First-principles data

the reaction CH3CH2CH3* → CH3CH2CH2* + H* on Cu(111) by rev-vdW-DF2 (remark: not checked against measurements) -> reaction energy E$_{rxn}$, non-interacting separate adsorbates 0.94 eV
non-crystalline SiCN hydrogenated to 39 at.% H (cell formula Si$_{36}$N$_{22}$C$_{28}$H$_{54}$), reaction Si-H + CH3OH → Si-OCH3 + H2 of one molecule with one Si-H bond, single site chosen for low TS energy, bond length: 1.49 Å, attacked Si coordination: 1 H + 2 N + 1 C, leaving H coordination: 1 Si by r2SCAN on r2SCAN+rVV10 geometries (remark: barely checked against measurements; the glass is a bond-switching model; other bonds change too; probably about 0.2 eV too low, to judge by coupled cluster on molecules) -> barrier height ΔE‡ relative to the infinitely separated molecule and glass 1.41 eV, activation energy relative to the molecule's lowest-energy state next to the bond 1.69 eV
wet-etch step in which aqueous OH⁻ breaks the Si(OH)F-Si bond on a Si(100)-like edge of the H-capped Si10 cage, associative pathway, 3 additional explicit waters, etchant concentration 1 mol/L by r2SCAN-D4/SMD//B3LYP-D4 (remark: this method missed its lab check) -> relative Gibbs energy of the post-reaction complex (25 °C, separated reactants as zero) -110.9 kJ/mol
adsorbed layer of NH on Si-terminated CoSi$_2$(111), A = 1.12 nm² by RPBE//rev-vdW-DF2 (remark: not checked against measurements; the surface itself rearranges) -> average formation energy per adsorbate at a coverage of 3.6 nm⁻², relative to gas-phase NH$_3$ and H$_2$ 0.33 eV, average formation energy per adsorbate at a coverage of 9.9 nm⁻², relative to gas-phase NH$_3$ and H$_2$ 0.43 eV, average formation energy per adsorbate at a coverage of 10.8 nm⁻², relative to gas-phase NH$_3$ and H$_2$ 0.46 eV, average formation energy per adsorbate at a coverage of 11.7 nm⁻², relative to gas-phase NH$_3$ and H$_2$ 0.48 eV, average formation energy per adsorbate at a coverage of 15.2 nm⁻², relative to gas-phase NH$_3$ and H$_2$ 0.59 eV
an adlayer of atomic O on Rh(111), 1.01 nm² cell by rev-vdW-DF2 -> work function at a coverage of 7.9 per nm² 6.42 eV, average Bader charge per adsorbate at a coverage of 7.9 nm⁻² -0.70 e, work function at a coverage of 9.9 per nm² 6.58 eV, average Bader charge per adsorbate at a coverage of 9.9 nm⁻² -0.68 e, work function at a coverage of 11.9 per nm² 6.73 eV, average Bader charge per adsorbate at a coverage of 11.9 nm⁻² -0.67 e
OH-terminated amorphous SiO$_2$ (4.1 OH nm⁻²), reaction O-H* + HfCp2Cl2 → O-Hf(C5H5)Cl2* + CpH (HfCp2Cl2 = dichlorobis(cyclopentadienyl)hafnium), supercell area of 1.45 nm² by HSE06-D3(BJ)//r2SCAN+rVV10 (remark: r2SCAN+rVV10 missed its lab check on barriers; a higher saddle may lie on the way; one patch of a glass that a learned potential made; the adsorbed and transition states count from slightly different forms of the surface; the slab has a lower form) -> activation barrier relative to the adsorbed state 1.63 eV
*CH$_3$CHC → *CH$_2$CHC + *H on the Co/Si-terminated CoSi(100) facet by RPBE//rev-vdW-DF2 -> E$_a$ from the adsorbed reactant 0.80 eV
ZrO$_2$:Al,F (P21/c monoclinic) with 6.25% cation-site Al and 3.12% anion-site F, unstressed, disorder represented by a single Zr$_{30}$Al$_2$O$_{62}$F$_2$ quasirandom cell by DFT-HSE06 (remark: not checked against measurements) -> theoretical band gap E$_g$ (counting any defect levels) 5.35 eV
the reaction Ir(cod)(Cp)* + H* → Ir(cod)* + CpH* on Ir(211), cod: 1,5-cyclooctadiene by harmonic transition-state theory on optB88-vdW//rev-vdW-DF2 (remark: the same calculation in rev-vdW-DF2 missed its lab check on barriers; the path may rise further; only an estimate, as no saddle converged) -> log10 of the forward rate constant in site⁻¹ s⁻¹ at 200 °C and unit coverages 0.9, log10 of the forward rate constant in site⁻¹ s⁻¹ at 300 °C and unit coverages 3.0, log10 of the forward rate constant in site⁻¹ s⁻¹ at 400 °C and unit coverages 4.4, log10 of the reverse rate constant in s⁻¹ at 300 °C, per site at unit coverages -25.0
hydrogen transfer to the surface (Si$_2$H$_6$* → SiH$_3$SiH$_2$* + H*) on Si-terminated C54-TiSi$_2$(111) with an initial Br adatom density of 8.8 nm⁻², A = 1.36 nm² by harmonic transition-state theory on r2SCAN+rVV10//rev-vdW-DF2 (remark: the same calculation in rev-vdW-DF2 missed its lab check on clean surfaces' barriers; the surface itself rearranges; the layer rearranges into a higher form than its reference, and a lower one may exist; an adsorbed state may be short-lived; the layer has a lower arrangement that the search missed; the search may have missed a lower arrangement of the layer; may include a further rebuilding of the surface; the layer is metastable) -> log10 of the reverse rate constant in s⁻¹ at 300 °C, per site at unit coverages 2.7
wurtzite-structure GaN containing 6.25 at.% zinc and 2.08 at.% molybdenum relative to total cations, unstressed, disorder represented by a single Ga$_{44}$Zn$_3$MoN$_{48}$ quasirandom cell by r2SCAN+rVV10 -> mean net Bader charge of Ga 1.67 e, mean net Bader charge of Zn 1.12 e, mean net Bader charge of Mo 2.26 e, mean net Bader charge of N -1.64 e
an isolated pair of neutral Ne and Al atoms, lowest electronic state found, relative to the separate atoms by scalar-relativistic CCSD(T) (remark: not checked against measurements) -> interatomic potential energy U(r) at r = 1.5 Å 3.504 eV, interatomic potential energy U(r) at r = 1.6 Å 2.517 eV, interatomic potential energy U(r) at r = 1.8 Å 1.407 eV, interatomic potential energy U(r) at r = 2 Å 0.827 eV, interatomic potential energy U(r) at r = 2.2 Å 0.484 eV, interatomic potential energy U(r) at r = 2.4 Å 0.274 eV